| compound | symmetry | theory | calculated Eg [eV] |
|---|---|---|---|
| KNaAl2Po3Te | C2, #5 | revPBE0 | 2.56 |